formula & symmetry & theory & ΔE relative to P2/m [meV atom⁻¹] \\
\hline
SnSTe & P3m1 & RPA@r²SCAN & 47.42 \\
Fe3Pt & P4/mmm & PET-OMat-S (machine-learned potential) & -12.33 \\